Simulation summary

Within MACE-MPA-0 (machine-learned potential), orthorhombic Ni₆AuCu₂Sn₃ (space group Immm) ((100) plane strained biaxially by -2%) is found to have a volume of 13.6 Å³ per atom.

Experimentally, unstrained HfSiO4 (amorphous) has a band gap of 6.0 eV. tetragonal hafnium silicate (space group I4₁md) (lattice parameters set to HfTiO₄ values) was studied in HSE06 hybrid DFT, where its computed energy band gap equals 4.44 eV.

TiWN2 (space group P4/mmm) was studied in DFT (PBE) (remark: doubtful: it includes the strain energy of another functional's geometry), where its ΔHf equals -0.75 eV/atom.

hexagonal CaAuAs (space group P6₃/mmc) was studied in MACE-MPA-0 (machine-learned potential), where its volume equals 22.7 Å³ per atom.

LuCo2GeSi (space group I4mm) was studied in MACE-MPA-0 (machine-learned potential), where its ΔHf equals -0.69 eV/atom.

trigonal HfSn₃S₂Se₆ (space group P3m1) ((0001) plane strained biaxially by +1.6%) was studied in GLLB-SC, where its direction-averaged hole mass mh (harmonic mean) equals 0.603 m_0.

In the lab, NaCl (Fm-3m) shows a band gap of 8.6 eV (298 K). rock-salt sodium chloride (space group Fm3̄m) was studied in rSCAN, where its computed smallest direct gap equals 5.868 eV.

In experiments on TaGe2 (phase not stated), the band gap is 0 eV (metallic, no gap). orthorhombic tantalum digermanide (space group Pnma) was studied in DFT (PBE), where its computed energy band gap equals 0.00 eV.

orthorhombic GeOHCl (space group Pmm2) was studied in DFT-LDA (remark: doubtful: it includes the strain energy of another functional's geometry), where its ΔHf equals -0.99 eV/atom.

orthorhombic HfZrNbN₃ (space group Imm2) ((100) plane strained biaxially by +0.75%) was studied in SevenNet-0 (machine-learned potential), where its volume equals 11.8 Å³ per atom.

hexagonal ScV₂N₂Cl (space group P6̄m2) was studied in PET-OMat-S (machine-learned potential), where its elastic modulus C11 equals 217.1 GPa, its elastic modulus C12 equals 60.97 GPa, its elastic modulus C13 equals 64.21 GPa, its elastic modulus C33 equals 372.3 GPa and its elastic modulus C44 equals -1.07 GPa.

Within r²SCANh, rhombohedral Mg₃ZnO₄ (space group R3̄m) (ε_[112̄0] = +1%, uniaxial) is found to have a computed energy band gap of 4.69 eV.

Within DFT (PBE), CoNiSi2 (space group P4mm) (remark: doubtful: it includes the strain energy of another functional's geometry) is found to have a ΔHf of -0.41 eV/atom.

Experimentally, unstrained CoFe (phase not stated) has a band gap of 0 eV (metallic, no gap). orthorhombic CoFe (space group Cmmm) (ε_[100] = +1.5%, uniaxial) was studied in DFT (PBE), where its computed energy band gap equals 0.00 eV.

tetragonal HfNb₂CN₂ (space group I4mm) was studied in MACE-MPA-0 (machine-learned potential), where its elastic modulus C44 equals 92.46 GPa, its Voigt-Reuss-Hill Poisson ratio ν_VRH equals 0.306, its aggregate compressional wave velocity VP equals 6.943 km/s, its polycrystalline shear wave velocity equals 3.673 km/s and its ΘD (elastic) equals 543.6 K.

When LiTaO3 (R3c) is measured, the static permittivity is 47 (298 K). Within DFT (PBE), orthorhombic lithium tantalate (space group Cmcm) is found to have a static dielectric constant κ of 9.1.

Within DFT (PBEsol), rammelsbergite (nickel diarsenide) (remark: doubtful: it includes the strain energy of another functional's geometry) is found to have a ΔHf of -0.29 eV/atom.

monoclinic In₂SeS (space group C2/m) was studied in r²SCAN+D3(BJ), where its energy per atom referenced to the Pm atomic arrangement equals 2.584 meV per atom.

Sn4PtS2Se8 (space group P3m1) was studied in rev-vdW-DF2, where its unit-cell edge length a equals 3.809 Å, its c lattice constant equals 29.06 Å, its mass density equals 6.211 g/cm3 and its mean nearest-neighbor separation equals 2.670 Å.

Within GFN1-xTB (tight binding), Ga2PAs (space group P-4m2) is found to have a G_Hill of 33.38 GPa, a Hill-averaged Young's modulus of 85.06 GPa, an elastic modulus C11 of 113.7 GPa, an elastic modulus C12 of 28.35 GPa, an elastic modulus C13 of 46.72 GPa and an elastic modulus C33 of 94.12 GPa.

Experimentally, BaTiO3 (P4mm) has a band gap of 3.3 eV (n-type). orthorhombic perovskite BTO was studied in GW (G₀W₀@LDA), where its computed energy band gap equals 4.10 eV.

Experiment gives InN (P63mc) a band gap of 0.69 eV (wurtzite, 298 K). Within rSCAN, wurtzite indium nitride (remark: doubtful: the gap is so narrow that the bands may be crossed or inverted) is found to have a computed smallest direct gap of 0.081 eV.

orthorhombic Sr₃Zr₂TiO₉ (space group Cmmm) was studied in DFT (PBEsol), where its volume equals 13.3 Å³ per atom.

cubic BaPbZrNbO₆ (space group F4̄3m) was studied in r2SCAN meta-GGA (remark: doubtful: it includes the strain energy of another functional's geometry), where its ΔHf equals -2.87 eV/atom.